O48 Ru1 Si15 Zn16 in P1, No. 1 | r²SCAN | formation energy: -2.4 eV per atom
Ba1 O6 W2 in C2/m, No. 12 | r²SCAN | bulk modulus: 104 GPa
Mo1 O3 Sr1 in Imma, No. 74, neutral O vacancy (VO), O-rich | r²SCAN | formation energy: 5.5 eV
B1 Ga7 N8 in Cm, No. 8 | HSE06 | calculated band gap: 3.4 eV
N36 Ta1 W17 Zn18 (0001) surface in P-6m2, No. 187 | r²SCAN | surface energy: 1.9 J/m²
Mg2 Te3 Zn1 in Cc, No. 9 | derived from HSE06, and from the study of doping limits (r2SCAN+rVV10, against HSE06's band edges) | span between the two doping limits: 2.42 eV
NdAsO4 in I41/a | r²SCAN (remark: 4f moments left out) | net magnetic moment: 0.0 μB per atom
Br5 Rb2 Sb1 in Pnma, No. 62 | HSE06 | calculated least direct gap: 2.99 eV | calculated band gap with spin-orbit coupling: 2.73 eV